Within r²SCAN, Sc4Pd2CuZn in R-3m is found to have an absolute value of eQV_zz/h at the zinc nucleus of 1.83 MHz and a highest nuclear quadrupole resonance frequency of zinc of 0.550 MHz. Within HSE, ordered Cd0.25Zn0.75Te in P-43m is found to have a computed band-gap energy of 2.0 eV. Tl2Sr2NpO6 in C2/m was studied in r²SCAN, where its computed band-gap energy equals 2.1 eV. Ba5Pd2Au in I4/mcm was studied in r²SCAN, where its elastic shear modulus equals 7.9 GPa, its modulus of elasticity in tension equals 21.3 GPa, its Poisson's coefficient ν equals 0.35, its crystal density equals 6.29 g/cm³, its incompressibility K equals 24.1 GPa and its A_U equals 0.78.